Ga2PN [Ima2], Ima2 ordering by PBE+D3 (remark: doubtful: it includes the strain energy of another functional's geometry) => formation energy -0.25 eV atom⁻¹
TaMo2CN2 [Amm2] by PBEsol (remark: doubtful: it includes the strain energy of another functional's geometry) => formation energy -0.89 eV atom⁻¹